We ran r²SCAN on orthorhombic Sc3Zn2Al3 (space group Cmcm, no. 63) and found that its per-atom electron population of the occupied Sc(3d) states is 1.9, its scandium 3d band centre (filled states only, Fermi level at zero) is -1.47 eV, its per-atom electron population of the occupied Zn(3d) states is 9.9, its zinc 3d band centre (filled states only, Fermi level at zero) is -7.59 eV, its per-atom electron population of the occupied Al(3p) states is 2.9 and its aluminum 3p band centre (filled states only, Fermi level at zero) is -2.50 eV.

We ran r²SCAN+rVV10 on triclinic C10H24Ga2I6P2 (space group P-1, no. 2) and found that its per-atom electron population of the occupied Ga(4s) states is 1.1, its occupied Ga 4s band center relative to the valence band maximum is -6.75 eV, its per-atom electron population of the occupied Ga(4p) states is 1.9, its per-atom electron population of the occupied C(2p) states is 3.4, its per-atom electron population of the occupied P(3p) states is 2.9 and its per-atom electron population of the occupied H(1s) states is 0.7.

When triclinic Fe4Ti2O9 (space group P1, no. 1) is calculated with r²SCAN+U, the per-atom electron population of the occupied Fe(3d) states is 5.9, the occupied Fe 3d band center relative to the valence band maximum is -5.34 eV, the per-atom electron population of the occupied Ti(3d) states is 1.9, the occupied Ti 3d band center relative to the valence band maximum is -5.06 eV, the per-atom electron population of the occupied O(2p) states is 5.1 and the occupied O 2p band center relative to the valence band maximum is -4.47 eV.

We ran r²SCAN+rVV10 on monoclinic TlScP2S7 (space group C2, no. 5) and found that its per-atom electron population of the occupied Tl(6s) states is 2.0, its occupied Tl 6s band center relative to the valence band maximum is -4.02 eV, its per-atom electron population of the occupied Tl(6p) states is 0.7, its per-atom electron population of the occupied Sc(3d) states is 1.6, its per-atom electron population of the occupied P(3p) states is 2.8 and its per-atom electron population of the occupied S(3p) states is 4.5.

When tetragonal Y2ZrInO (space group P4/mmm, no. 123) is calculated with r²SCAN, the per-atom electron population of the occupied Y(4d) states is 2.1, the yttrium 4d band centre (filled states only, Fermi level at zero) is -2.21 eV, the per-atom electron population of the occupied Zr(4d) states is 2.8, the zirconium 4d band centre (filled states only, Fermi level at zero) is -1.96 eV, the per-atom electron population of the occupied In(5s) states is 1.1 and the indium 5s band centre (filled states only, Fermi level at zero) is -6.22 eV.

When tetragonal YBiO2F2 (space group P-4m2, no. 115) is calculated with r²SCAN, the per-atom electron population of the occupied Y(4d) states is 1.0, the occupied Y 4d band center relative to the valence band maximum is -4.31 eV, the per-atom electron population of the occupied Bi(6s) states is 1.8, the occupied Bi 6s band center relative to the valence band maximum is -8.46 eV, the per-atom electron population of the occupied Bi(6p) states is 1.2 and the occupied Bi 6p band center relative to the valence band maximum is -4.24 eV.

When orthorhombic CrCo2Ni6 (space group Fmmm, no. 69) is calculated with r²SCAN, the per-atom electron population of the occupied Cr(3d) states is 5.1, the chromium 3d band centre (filled states only, Fermi level at zero) is -2.80 eV, the per-atom electron population of the occupied Co(3d) states is 7.7, the cobalt 3d band centre (filled states only, Fermi level at zero) is -3.01 eV, the per-atom electron population of the occupied Ni(3d) states is 8.8 and the nickel 3d band centre (filled states only, Fermi level at zero) is -2.33 eV.

When monoclinic Rb2K3BaBr6 (space group C2/m, no. 12) is calculated with r²SCAN+rVV10, the per-atom electron population of the occupied Rb(4p) states is 6.0, the rubidium 4p band centre (filled states only, Fermi level at zero) is -14.15 eV, the per-atom electron population of the occupied K(3p) states is 5.8, the potassium 3p band centre (filled states only, Fermi level at zero) is -16.83 eV, the per-atom electron population of the occupied Ba(5p) states is 5.8 and the barium 5p band centre (filled states only, Fermi level at zero) is -15.80 eV.

When Na2LiBiMg2O6 (space group C2/m) is calculated with r²SCAN, the per-atom electron population of the occupied Bi(6s) states is 1.0, the occupied Bi 6s band center relative to the valence band maximum is -8.01 eV, the per-atom electron population of the occupied Bi(6p) states is 1.2, the occupied Bi 6p band center relative to the valence band maximum is -3.43 eV, the per-atom electron population of the occupied O(2p) states is 5.2 and the occupied O 2p band center relative to the valence band maximum is -1.36 eV.

We ran r²SCAN on tetragonal HfTi2AlN (space group P4/mmm, no. 123) and found that its per-atom electron population of the occupied Hf(5d) states is 3.1, its hafnium 5d band centre (filled states only, Fermi level at zero) is -2.53 eV, its per-atom electron population of the occupied Ti(3d) states is 2.8, its titanium 3d band centre (filled states only, Fermi level at zero) is -2.05 eV, its per-atom electron population of the occupied Al(3p) states is 2.5 and its aluminum 3p band centre (filled states only, Fermi level at zero) is -2.64 eV.

When monoclinic NiSnF6 (space group C2/m, no. 12) is calculated with r²SCAN+U, the per-atom electron population of the occupied F(2p) states is 5.7 and the occupied F 2p band center relative to the valence band maximum is -2.72 eV.

When orthorhombic KHg2InSe4 (space group I222, no. 23) is calculated with r²SCAN+rVV10, the per-atom electron population of the occupied K(3p) states is 6.0, the occupied K 3p band center relative to the valence band maximum is -12.78 eV, the per-atom electron population of the occupied Hg(5d) states is 9.9, the occupied Hg 5d band center relative to the valence band maximum is -6.43 eV, the per-atom electron population of the occupied In(5s) states is 1.0 and the occupied In 5s band center relative to the valence band maximum is -5.55 eV.

We ran r²SCAN+rVV10 on triclinic KHSe3 (space group P-1, no. 2) and found that its per-atom electron population of the occupied K(3p) states is 6.0, its occupied K 3p band center relative to the valence band maximum is -13.48 eV, its per-atom electron population of the occupied H(1s) states is 0.7, its occupied H 1s band center relative to the valence band maximum is -5.64 eV, its per-atom electron population of the occupied Se(4p) states is 4.4 and its occupied Se 4p band center relative to the valence band maximum is -2.75 eV.

We ran r²SCAN+rVV10 on La3Si3Cl2 (space group C2/m) and found that its per-atom electron population of the occupied La(5d) states is 2.0, its lanthanum 5d band centre (filled states only, Fermi level at zero) is -3.01 eV, its per-atom electron population of the occupied La(4f) states is 0.2, its lanthanum 4f band centre (filled states only, Fermi level at zero) is -2.45 eV, its per-atom electron population of the occupied Si(3p) states is 2.8 and its silicon 3p band centre (filled states only, Fermi level at zero) is -2.89 eV.

We ran r²SCAN on cubic ZrTiAl4 (space group F-43m, no. 216) and found that its per-atom electron population of the occupied Zr(4d) states is 3.3, its zirconium 4d band centre (filled states only, Fermi level at zero) is -1.80 eV, its per-atom electron population of the occupied Ti(3d) states is 2.9, its titanium 3d band centre (filled states only, Fermi level at zero) is -1.29 eV, its per-atom electron population of the occupied Al(3p) states is 2.3 and its aluminum 3p band centre (filled states only, Fermi level at zero) is -3.88 eV.

We ran r²SCAN on monoclinic NpFe2Ge2 (space group C2/m, no. 12) and found that its per-atom electron population of the occupied Np(6d) states is 2.6, its neptunium 6d band centre (filled states only, Fermi level at zero) is -3.12 eV, its per-atom electron population of the occupied Np(5f) states is 4.1, its neptunium 5f band centre (filled states only, Fermi level at zero) is -0.97 eV, its per-atom electron population of the occupied Fe(3d) states is 6.7 and its iron 3d band centre (filled states only, Fermi level at zero) is -2.82 eV.